[PBEsol] ScNbO4 (P21): mean Sc-site bond distance (CN = 7) = 2.154 Å